DFT results

Compound & Space group & System & Theory & CBM effective mass [m₀] \\
\hline
BaPbMoWO$_{8}$ & No. 82 & - & r²SCAN & 2.01 \\
InGa$_{3}$P$_{3}$Sb & No. 1 & - & PBEsol+D3(BJ) & 0.07 \\
HfSnGe$_{2}$Si$_{4}$O$_{16}$ & No. 5 & - & LDA & 0.81 \\
3R-WS2 & R3m & sheet, 2 layers & PBE+D3(BJ) & 0.68 \\